First-principles data

- CdMg2S3 (I-4m2): DFT-PBEsol average volume per atom 23.3 Å^3/atom